Calculated properties

compound, space group, case, theory, remark, effective mass of electrons [m_0]
InGa3N4, R3m, -, DFT-PBE, -, 0.08
Sn3SSe5, -, sheet, DFT-PBEsol, doubtful, 0.32